TaC [Fm-3m], vacancy-mediated migration of tungsten, substituting for Ta, as a complex with a vacant Ta site
functional: optB86b-vdW on r2SCAN geometries
remark: not checked against measurements
solute-vacancy binding energy (positive if they attract): 0.14 eV

elementary step NHN* + * → NH* + N* on Rh(211)
functional: harmonic transition-state theory on r2SCAN+rVV10//rev-vdW-DF2
remark: the same calculation in rev-vdW-DF2 missed its lab check on barriers; the slab's lower magnetic state isn't used
log10 of the forward rate constant in s⁻¹ (200 °C): 8.0
log10 of the forward rate constant in s⁻¹ (300 °C): 8.9
log10 of the forward rate constant in s⁻¹ (400 °C): 9.5
log10 of the backward rate constant in s⁻¹ (300 °C, per site at unit coverages): 0.0

gaseous NiOF, name: fluorooxonickel
functional: r2SCAN-D4//ωB97X-D3(BJ)
remark: not checked against measurements
vertical electron affinity: 2.99 eV
adiabatic electron affinity: 3.00 eV
anion vertical detachment energy: 3.11 eV

GaN (wurtzite), La content 33.3% of cation sites, (0001) film, +1% biaxial strain, one Ga32La16N48 SQS
functional: LDA
remark: not checked against measurements
lattice constant a: 3.428 Å
lattice constant c: 5.411 Å

the aqueous cleavage of the Si-O bond of SiF3-OPO(OH)2 (a cluster model of phosphosilicate glass) by HF with H3O⁺, 3 further explicit waters, etchant at 1 mol/L, its parts already together, associative path
functional: ωB97M-V/SMD//B3LYP-D4
remark: this method missed its lab check; the change with temperature is unreliable
Gibbs energy barrier at 80 °C (largest rise from the reactants or any minimum reached first): 31.3 kJ/mol
log10 of the Eyring rate per bond in s⁻¹ (80 °C, 1 mol/L of preassociated etchant): 8.2

CH3NCH2 adsorbate on a Mo/Si-terminated (110) slab of tetragonal MoSi2
functional: optB88-vdW//rev-vdW-DF2
remark: the same calculation in rev-vdW-DF2 missed its lab check
adsorption energy (negative if bound): -2.09 eV
formation energy (against CH4(g), NH3(g) and H2(g)): 0.96 eV

amorphous indium gallium zinc oxide with an atomic ratio of In:Ga:Zn = 1:2:1, Ga atom (neighbours O at 1.88, 1.93, 1.96 and 2.02 Å; H at 1.60 Å; nearest metal Ga at 2.80 Å; 1.6 Å from the defect) at an O vacancy holding one H (charge -1; as H on metal; the missing O was bonded to 1 In and 2 Ga; nearest metals In at 1.6 Å, Ga at 1.7 Å, Ga at 2.0 Å, Zn at 3.4 Å and In at 3.8 Å)
functional: LAK on r2SCAN geometries
remark: such values missed their lab check; a learned potential made the glass; metals trap two of the electrons, and in HSE06 such forms are almost never as stable as charge +1; the sign means little, as η is near 1
quadrupole coupling C_Q of ⁷¹Ga: -25.6 MHz
field-gradient asymmetry η: 0.96

cubic diamond (C), Nb_C center, lowest-energy structure taken separately for each charge
functional: DD-r2SCAN
relaxation volume (charge -1, Fermi level at the valence band top): 15.6 Å³
relaxation volume (charge -1, Fermi level at the conduction band bottom): 14.7 Å³
slope of the formation energy with tensile biaxial strain in the (001) plane (charge -1, Fermi level at the valence band top): -813 meV/%
slope of the formation energy with tensile strain under uniaxial stress along [110] (charge -1, Fermi level at the valence band top): -403 meV/%

amorphous In-Ga-Zn oxide (In:Ga:Zn = 2:3:1), O atom (neighbours Ga at 1.84 Å (which has 4 O), In at 2.04 Å (6 O), In at 2.13 Å (6 O); 2.95 Å from the defect) at an O vacancy holding one H (charge +1; as H on metal; the missing O was bonded to 1 In and 2 Ga; nearest metals Ga at 1.8 Å, In at 2.2 Å, Ga at 2.9 Å, Ga at 3.4 Å and Ga at 3.6 Å)
functional: HSE06 on r2SCAN geometries
remark: such values missed their lab check; a learned potential made the glass; includes a lasting rearrangement of the glass
quadrupole coupling C_Q of ¹⁷O: 5.70 MHz
field-gradient asymmetry η: 0.19

amorphous InGaZnO4, O atom (bonded to 1 In, 1 Ga and 2 Zn; 3.55 Å from the defect) at interstitial H (charge -1; as H on metal; nearest metals Ga at 1.6 Å, Ga at 2.6 Å, In at 2.7 Å, Zn at 2.9 Å and Ga at 3.0 Å)
functional: HSE06 on r2SCAN geometries
remark: such values missed their lab check; a learned potential made the glass; usually not the lowest form at this charge
quadrupole coupling C_Q of ¹⁷O: 3.85 MHz

Cu_Si in PtSi(011) (Si termination, depth 3.1 Å), indices refer to a cell with b < a < c
functional: BEEF-vdW on rescaled rev-vdW-DF2 geometries
remark: the same calculation in rev-vdW-DF2 missed its lab check on pure metals
substitution energy (Cu taken from solid Cu, Si returned to solid Si): 0.57 eV
segregation energy (from the like site 5.1 Å deep, negative if this site is favored): 0.13 eV

layered hexagonal Al0.75Sc0.25N doped with 16.7 cat% Y, held flat, pinned to the wurtzite polymorph's (0001) surface mesh, biaxial in-plane strain of +1%, cation disorder from a single Al28Sc12Y8N48 SQS
functional: r2SCAN+rVV10
effective coordination number of N: 3.6
mean bond length of N: 1.963 Å

gas-phase ion-pair formation e⁻ + Sn(OMe)2 → Sn(OMe)⁺ + OCH3⁻ + e⁻
functional: ωB97M-V//ωB97X-D3(BJ)
remark: not checked against measurements
thermochemical threshold energy at 0 K: 8.42 eV

sinoite (Si2N2O), C_N center, charge -1, atom: O with 2 Si at 1.60 to 1.65 Å, 2.8 Å from the defect
functional: r2SCAN ΔSCF
remark: such values missed their lab check
core-level O 1s binding-energy shift (relative to the perfect crystal): -1.00 eV
initial-state part of the O 1s shift (relative to the perfect crystal): -0.94 eV
final-state (screening) part of the O 1s shift (relative to the perfect crystal): -0.06 eV

pristine (100) surface of TiN, reaction [C5H9O2]* + Ru(EtCp)2 → EtCp* + [C5H9O2]Ru(EtCp)* (Ru(EtCp)2 = bis(ethylcyclopentadienyl)ruthenium) at a full inhibitor layer of pivalic acid (bound by tBuCOOH → C5H9O2* + ½ H2; 3.9 per nm²), less one molecule per cell,, at a gas pressure of 10 Pa, in a 1.78 nm² simulation cell
functional: transition-state theory on r2SCAN+rVV10
remark: not checked against measurements; a lower path may exist; a structure isn't fully relaxed; from a constrained structure, not a true saddle; with estimated vibrations
log10 of the reaction probability per collision (250 °C): -69.1

amorphous indium gallium zinc oxide with an atomic ratio of In:Ga:Zn = 2:1:2, O atom (bonded to 2 In and 2 Zn; 3.73 Å from the defect) at interstitial H (charge +1; as a hydroxyl; nearest metals In at 2.5 Å, In at 2.7 Å, In at 2.8 Å, Zn at 2.8 Å and In at 2.9 Å)
functional: HSE06 on r2SCAN geometries
remark: such values missed their lab check; a learned potential made the glass; includes a lasting rearrangement of the glass
quadrupole coupling C_Q of ¹⁷O: -1.29 MHz

fluorinated rutile SnO2(110) (9.3 F/nm²), reaction SnCl* + F* + SiCl4(g) → SnCl2* + SiFCl3(g) at a top Sn atom (originally bonded to 5 O and 1 F), cell area 1.29 nm²
functional: rev-vdW-DF2//r2SCAN+rVV10
remark: not checked against measurements; a state may be metastable; sensitive to the slab's thickness
reaction energy of the ligand's uptake: 1.53 eV

reaction Mo(CH2CHCH2)4* + H* → Mo(CH2CHCH2)3* + CH3CHCH2* on the Mo(110) surface
functional: harmonic transition-state theory on optB88-vdW//rev-vdW-DF2
remark: the same calculation in rev-vdW-DF2 missed its lab check on barriers; a lower path, on which other bonds change too, may exist; only an estimate, as no saddle converged; further bonds break past the saddle
log10 of the forward rate constant in s⁻¹ (200 °C, per site at unit coverages): -3.0
log10 of the forward rate constant in s⁻¹ (300 °C, per site at unit coverages): 0.0
log10 of the forward rate constant in s⁻¹ (400 °C, per site at unit coverages): 2.2
log10 of the backward rate constant in s⁻¹ (300 °C, per site at unit coverages): -30.2

HCHO on Si-terminated tetragonal WSi2(112)
functional: rev-vdW-DF2
zero-point energy change on adsorption: 0.11 eV
net Bader charge on the adsorbate: -1.39 e
work function change on adsorption (one adsorbate per 1.24 nm²): -0.17 eV
highest harmonic wavenumber of the adsorbate: 2995 cm-1

formation of PtHCl2I(CO)2 from PtCl2(CO)2 and HI by gas-phase oxidative addition
functional: ωB97X-D3(BJ)
Hirshfeld charge on the Pt in the product: 0.39 e

amorphous La2O3 with one added Cu atom, charge state +1, EF at midgap, averaged over the lowest-energy site of each cell
functional: HSE06 on r2SCAN geometries
remark: not checked against measurements; a learned potential made the glass; the glass settled further in some cells
solution energy (against a free Cu atom): -3.17 eV

breaking of the Ge-O bond in a cluster model of GeO2, Ge(OH)3-OGe(OH)3, on reaction with HCl in the aqueous phase, associative route in 1 M pre-associated etchant with 3 extra explicit solvent waters
functional: ωB97M-V/SMD//B3LYP-D4
remark: this method missed its lab check
gas-phase electronic part of the Gibbs energy barrier at 25 °C: -142.1 kJ/mol
continuum solvation part of the Gibbs energy barrier at 25 °C: 87.4 kJ/mol
zero-point part of the Gibbs energy barrier at 25 °C: 16.3 kJ/mol
thermal enthalpy part of the Gibbs energy barrier at 25 °C: -1.9 kJ/mol
entropic (-TΔS) part of the Gibbs energy barrier at 25 °C: 60.9 kJ/mol

bare Ru(0001) slab, reaction Ru(EtCp)2 → C14H17Ru* + H* (by C-H scission; Ru(EtCp)2 = bis(ethylcyclopentadienyl)ruthenium) at a full inhibitor layer of C6H6 (bound by C6H6 → C6H6*; 2.5 per nm²), at a gas pressure of 10 Pa, in a 1.57 nm² simulation cell
functional: transition-state theory on r2SCAN+rVV10
remark: not checked against measurements; includes a rearrangement of the surface; the inhibitors move aside, over an unknown barrier; with estimated vibrations
Arrhenius activation energy of the reaction from the adsorbed state (250 °C): 1.40 eV
log10 of the prefactor of the reaction from the adsorbed state in s⁻¹ (250 °C): 12.8
log10 of the rate constant of the reaction from the adsorbed state in s⁻¹ (250 °C): -0.7
log10 of the reverse rate constant in s⁻¹ (250 °C): 6.5
log10 of the reaction probability per collision (250 °C): -12.2

film of HfO2 on SiO2-covered Si(001), O atom (bonded to 2 Si at 1.59 to 1.67 Å with an angle of 138°; 1.6 Å from the defect's centre; 0.1 Å into the Si from the Si/SiO2 interface at the channel's lower face) at a Si dangling bond (backed by two Si and one O) (charge +1; 1.0 Å into the Si from the Si/SiO2 interface at the channel's lower face) in a stack
functional: HSE06 ΔSCF
remark: atoms' shifts narrowly missed their lab check; one small model of the interface; includes this model's interface dipole
core-level O 1s binding-energy shift (relative to the mean line inside the amorphous SiO2 on the channel's upper face without the defect): -0.47 eV

one Ru atom on free-standing monolayer 1H-MoTe2 with one Mo vacancy
functional: HSE06+rVV10 on r2SCAN+rVV10 geometries
remark: the same calculation in r2SCAN+rVV10 missed its lab check
binding energy (at its deepest site, against the free atom, positive if bound): 9.34 eV
energy relative to an adatom on the pristine sheet (at its deepest site): -6.88 eV

gas-phase ZrCl(OH)⁺ production via e⁻ + ZrCl(OH)2 → ZrCl(OH)⁺ + OH + 2e⁻
functional: ωB97M-V//ωB97X-D3(BJ)
remark: not checked against measurements
thermochemical threshold energy at 0 K: 12.35 eV

acetylacetone (enol) adsorbed on amorphous Al2O3 with 7.2 OH per nm², not dissociated, surface concentration 0.90E14 cm-2
functional: RPBE-D3//r2SCAN+rVV10
remark: not checked against measurements; one small patch, and a learned potential made the glass; the surface is metastable, as it has a lower form
adsorption energy (negative if bound): -1.24 eV

Si dangling bond (back-bonded to two Ge and one O) near the HfO2/SiO2/Si0.75Ge0.25(001) interface with Si0.75Ge0.25 strained to Si, 0.4 Å into the Si0.75Ge0.25 from interface 4, the lower (001) face of Si0.75Ge0.25 against SiO2, total charge 0, reaction: Si-H + HF → Si-F + H2
functional: r2SCAN+rVV10
remark: one path at one site in one model; the products have a lower arrangement; not checked against measurements
reverse barrier: 2.46 eV
reaction energy (final less initial state): -0.51 eV

the first transition state in the aqueous cleavage of the Si-H bond of Si(OH)F2-H by HF2⁻, 3 further explicit waters, etchant at 1 mol/L, associative path; at this point: Si-F forms
functional: B3LYP-D4/C-PCM
Si-H distance (bond to the leaving group): 1.458 Å
magnitude of the imaginary frequency: 56 cm-1
Si-F distance (forming bond): 2.405 Å
angle between the forming bond and the bond to the leaving group: 74 degrees

elementary step CNHC* + * → CNC* + H* on Ni(111)
functional: harmonic transition-state theory on RPBE//rev-vdW-DF2
log10 of the forward rate constant in s⁻¹ (200 °C): 0.9
log10 of the forward rate constant in s⁻¹ (300 °C): 3.0
log10 of the forward rate constant in s⁻¹ (400 °C): 4.5
log10 of the backward rate constant in s⁻¹ (300 °C, per site at unit coverages): 0.7

amorphous indium-zinc oxide (1:1 In:Zn), Zn atom (bonded to 4 O; 3.72 Å from the defect) at interstitial H (charge -1; as a hydroxyl; nearest metals In at 2.7 Å, In at 2.7 Å, In at 2.9 Å, In at 3.1 Å and Zn at 3.1 Å)
functional: r2SCAN
remark: such values missed their lab check; a learned potential made the glass; it may ionize in a larger cell; metals trap two of the electrons, and in HSE06 such forms are almost never as stable as charge +1; includes a lasting rearrangement of the glass
quadrupole coupling C_Q of ⁶⁷Zn: 19.1 MHz
field-gradient asymmetry η: 0.47

MgO(100) (clean surface), etch step HF(g) → F (on 1 Mg) + H (on 1 O) (HF splitting its H-F bond, starting over Mg and O), in-plane cell area of 1.41 nm²
functional: rev-vdW-DF2//r2SCAN+rVV10
remark: not checked against measurements
reaction energy (from the separated reactants to the product): -1.00 eV